DFT results

formula & symmetry & theory & remark & highest Γ-point phonon frequency [cm⁻¹] \\
\hline
tetragonal TiK2Br4Cl2 & I4/mmm & PET-OMat-S (machine-learned potential) & without LO-TO splitting & 340 \\